Computed values

* Mn on a grain-boundary Sc site in L12 Al3Sc (Σ11 symmetric tilt, plane (113), axis [1-10]), most energetically favourable site, 1 impurity atom per 1.11 nm²: DFT-r2SCAN minimum Mn-Al distance from the solute 2.64 Å, minimum Mn-Sc distance from the solute 2.94 Å, Bader partial charge of the Mn impurity atom -0.32 e, Hirshfeld spin moment of the Mn solute 3.41 Bohr magnetons, V_Vor(Mn solute) 16.7 Å^3
* Mn substituting for Sc at the Al3Sc(111)/Ta-terminated WC-type TaN(0001) coincidence interface, preferred site, area per solute 0.87 nm², surface cell ratio 1:4, relative rotation 0°, residual TaN strain -1.6% / -1.6%: DFT-r2SCAN (remark: an idealized interface, with no sites tried inside the TaN) minimum Mn-Al distance from the solute 2.77 Å, minimum Mn-Ta distance from the solute 3.01 Å, Bader partial charge of the Mn impurity atom -0.05 e, Hirshfeld spin moment of the Mn solute 3.40 Bohr magnetons, V_Vor(Mn solute) 16.6 Å^3